Calculated properties

compound & system & theory & remark & E_seg vs. substitutional solute in bulk Al (E_seg < 0: segregation favored) [eV] \\
\hline
Ti segregated at the Σ5 (210)[001] symmetric tilt grain boundary in fcc Al & substitutional at the most open Al site, one solute per 0.89 nm² & r2SCAN & this method missed its lab check; may depend on the cell's size & 0.20 \\